Simulation summary

HSE06 gives the Ge_{Ni} defect in Cu3Au-type Ni₃Sn (1 in 24) an average DOS within approximately ±0.4 eV of the Fermi level of 0.345 states/eV per atom.

vdW-DF2 gives the Sr_{Ba} defect in hexagonal BaPdGa (space group P6₃/mmc) (12.5% Sr) an average DOS within approximately ±0.4 eV of the Fermi level of 0.824 states/eV per atom.

r2SCAN+SOC predicts that a neutral Cl-on-Cu antisite in La5Cu4P4O4Cl2 (space group I4/mmm) (38-atom cell) (remark: doubtful: the cell, or its vacuum, may be too small for this result) has an average DOS within approximately ±0.4 eV of the Fermi level of 0.165 states/eV per atom.

PBEsol predicts that the Co_{Ni} defect in orthorhombic NiAl₃ (nickel trialuminide) (space group Pmmm) (1 in 8) has an average DOS within approximately ±0.4 eV of the Fermi level of 0.432 states/eV per atom.

r2SCAN+SOC gives orthorhombic ordered W₀.₁₈₇₅Mo₀.₈₁₂₅ (space group Amm2) an average DOS within approximately ±0.4 eV of the Fermi level of 0.582 states/eV per atom.

PBEsol gives tetragonal FeCo₂Pt (space group P4/mmm) an average DOS within approximately ±0.4 eV of the Fermi level of 1.073 states/eV per atom, a spin polarization around the Fermi energy of -36.58 % and a max. atomic spin moment m_s of 2.760 Bohr magnetons.

r2SCAN predicts that A15 Ti₃Ir (space group Pm3̄n) has an average DOS within approximately ±0.4 eV of the Fermi level of 1.234 states/eV per atom.

HSE06 gives the As_{Si} defect in B2 iron monosilicide (1 in 16) an average DOS within approximately ±0.4 eV of the Fermi level of 0.108 states/eV per atom.

PBEsol gives tetragonal ThFe₂Ge₂ (space group I4/mmm) an average DOS within approximately ±0.4 eV of the Fermi level of 0.793 states/eV per atom.

BEEF-vdW gives the Co_{Si} defect (site 2 of 2) in tetragonal YSi₃ (space group I4/mmm) (1 in 24) an average DOS within approximately ±0.4 eV of the Fermi level of 0.372 states/eV per atom.

r2SCAN+D3(BJ)-ATM predicts that a neutral Ti-on-Al antisite (next to 3 Al, 2 Mo and 7 Ti) in Ti4MoAl3 (space group Cm) (32-atom cell) has an average DOS within approximately ±0.4 eV of the Fermi level of 0.816 states/eV per atom.

HISS gives orthorhombic Nb₅Si₂P (space group Fmmm) an average DOS within approximately ±0.4 eV of the Fermi level of 0.389 states/eV per atom.